DFT results

compound  space group  functional  result
GeHfO$_3$  P2$_1$/m  DFT (r2SCAN)  minimum optical phonon frequency ω$_{min}$ at the Γ point (imaginary modes negative) 66.62 1/cm
NiAuIn  Imma  DFT (r2SCAN)  average DOS within approximately ±0.2 eV of the Fermi level 0.441 states/eV per atom